Calculated properties

We ran optB88-vdW on Co4NiSi10 (C2/m) (-1.6% uniaxial strain along [001]) and found that its calculated E_gap is 0.00 eV.